{"compound": "clean W(110) surface", "system": "surface W atom (bonded to 10 W, and to Hf and I of the adsorbate; level with the adsorbate-free surface's top heavy atom; one of 4 alike) beside intact adsorbed HfI4, θ = 0.88 nm⁻²", "method": "r²SCAN ΔSCF on r²SCAN+rVV10 geometries", "remark": "its lab check passed, but had no case like this; partly dissociated, with a bond stretched by over 18%", "core-level W 4f7/2 binding energy (from the Fermi level, calibrated to one measured line) [eV]": 31.05, "core-level W 4f7/2 binding-energy shift (relative to the substrate's own line) [eV]": -0.34, "initial-state part of the W 4f7/2 shift (relative to the substrate's own line) [eV]": -0.25, "final-state (screening) part of the W 4f7/2 shift (relative to the substrate's own line) [eV]": -0.09}
{"compound": "the reaction CH3CH(CH)NC(CH3)NCH(CH2)CH3* + O* → CH3CH(CH)NC(CH3)NCH(CH)CH3* + OH* on Co(0001)", "method": "rev-vdW-DF2", "remark": "the barrier may be far too high, as the path may not begin at the reactant's lowest pose", "C-H distance in the transition state (breaking bond) [Å]": 1.53, "H-O distance in the transition state (forming bond) [Å]": 1.27, "magnitude of the transition state's imaginary frequency (rigid slab) [cm-1]": 1630, "net Bader charge on the adsorbate in the transition state [e]": -2.09, "zero-point correction to the forward barrier [eV]": -0.16}
{"compound": "Nb–N bond breaking by acid (H3O⁺) hydrolysis at an oxidized niobium nitride surface in water (cluster model: NbO(OH)2-NHNbO(OH)2)", "system": "3 additional explicit water molecules, 1 M etchant, hydrolysis", "method": "PBE0-D3(BJ)/SMD//B3LYP-D4", "remark": "this method missed its lab check; includes the metal's uptake of water; the metal may hold too few waters; forms with a further bridge, which can be much lower, were left out", "Gibbs energy of the reactant complex relative to the separated reactants (25 °C) [kJ/mol]": -45.6, "Gibbs energy of the product complex relative to the separated reactants (25 °C) [kJ/mol]": -91.2}
{"compound": "F-43m 3C-SiC with Ge impurities filling 3.7% of the Si sites (N_Ge = 1.8×10²¹ cm⁻³)", "system": "neutral dopants on a regular lattice, r2SCAN cell of the dopant-free crystal, SOC off", "method": "r2SCAN", "remark": "not checked against measurements", "shift of the valence band edge on doping (aligned at the host's cores) [eV]": 0.016, "spectral weight kept by the valence band edge [%]": 98, "share of the valence band edge on Ge [%]": 1.8, "shift of the conduction band edge on doping (aligned at the host's cores) [eV]": 0.023, "spectral weight kept by the conduction band edge [%]": 99, "share of the conduction band edge on Ge [%]": 2.9}